Simulation summary

Crystal & Space group & System & Functional & Remark & Result & experimental value \\
\hline
gallium tantalate (GaTaO$_{4}$) & Cmmm & +1% [010] uniaxial strain & DFT (LDA) & - & volume 10.7 Å³/atom & - \\
KLi$_{2}$As & Pmmn & - & DFT-HSE06 & - & computed band gap 1.36 eV & - \\
ScPtSn & F-43m & - & DFT-PBEsol & - & electron-phonon coupling constant λ 0.404; electrons' mean free path at 300 K 4.752 nm & - \\
Na$_{2}$ZnGeCl$_{6}$ & R3 & - & DFT-r2SCAN & - & volume 25.9 Å³/atom & - \\
NbPt$_{2}$S$_{3}$Se$_{3}$ & P3m1 & - & vdW-DF & - & formation energy -0.61 eV/atom & - \\
BaMgAsBr & P4/nmm & +1% equibiaxial strain in (110) & DFT-PBEsol & - & lowest optical phonon at the zone centre (negative if imaginary) 41.13 cm⁻¹; mean electronic relative permittivity 7.293; long-wavelength refractive index (mean over directions) 2.701 & - \\
NaAg$_{4}$Cl$_{5}$ & I4/mmm & +1.5% strain along the [001] axis, no transverse cell relaxation & r2SCAN+D4 & - & energy relative to the unstrained cell 1.017 meV/atom; uniaxial stress, positive in tension 0.997 GPa & - \\
hexagonal vanadium disilicide & - & +1.2% [11-20] uniaxial strain & DFT-PBEsol & - & computed band gap 0.00 eV & unstrained VSi2 (P6222): band gap = 0 eV (a metal, no gap) \\
Zr$_{2}$N & R-3m & - & DFT-PBEsol & - & resistivity times mean free path, ρλ (in the basal plane) 11.10 10⁻¹⁶ Ω m²; resistivity times mean free path, ρλ (along c) 9.251 10⁻¹⁶ Ω m² & - \\
CsYIn$_{2}$Br$_{6}$ & R3 & using the CsLaIn$_{2}$Br$_{6}$ cell parameters & evGW0@r2SCAN & - & computed smallest direct gap 5.738 eV & - \\
ScGaO$_{3}$ & R-3c & - & DFT-HSE06 & - & formation energy -2.66 eV/atom & - \\
MgBeH$_{2}$F$_{2}$ & C2 & - & DFT-PBEsol & doubtful: the cell and its end members may not have kept one structure & energy of mixing from BeHF and MgHF in the I212121 structure -9.847 meV/atom & - \\